First-principles data

[bond-order (force field)] CdZnTe2 (R3m), -2.25% biaxial strain in the (0001) plane: mean atomic volume = 29.8 A^3/atom
[PET-OMat-S (machine-learned potential)] Ga1 N2 Sc1 (R-3m): mean atomic volume = 10.7 A^3/atom
[PET-OMat-S (machine-learned potential)] Ca2CrNiO6 (P4/mmm): stiffness matrix element C44 = 55.18 GPa
[GGA-PBEsol] Hf1 O8 Si1 Sn2 (C2/m): mean atomic volume = 11.1 A^3/atom
[GGA-PBEsol] GeScInSe4 (I-4m2), +2% biaxial strain in the (001) plane: a-axis lattice constant = 5.583 Å, cell parameter along the c axis = 10.85 Å, density = 5.387 g cm⁻³, nearest-neighbor distance averaged over all atoms = 2.682 Å, distance from scandium to the closest atom in its first coordination shell = 2.666 Å, maximum distance from Sc to its first-shell neighbors = 2.792 Å
[revPBE] Hf1 N2 Ru1 (P-3m1): D(EF) = 0.704 states/eV per atom, avg. Fermi velocity vF = 2.026 10⁵ m/s
[GGA-PBEsol] Hf1 O6 Pb2 Ti1 (P4/mmm): mean atomic volume = 13.0 A^3/atom
[r²SCAN] spinel MgSc2S4: hole effective mass mh* harmonically averaged over directions = 0.588 m_e
[GGA-PBE] Mo1 S3, two-dimensional crystal: calculated Eg (direct) = 1.293 eV
[GGA-PBE] Au1 Li1 Nb1 Zr1 (Pmm2) (remark: without LO-TO splitting): top zone-centre optical mode = 463 1/cm
[GGA-PBE] galaxite (MnAl2O4), (001) in-plane biaxial strain of -2.4%: total magnetic moment per atom = 0.00 Bohr magnetons per atom
[MACE-MPA-0 (machine-learned potential)] ScSnSe2I (I-4m2): lowest optical-branch frequency at the BZ center (negative for an imaginary mode) = 32.62 1/cm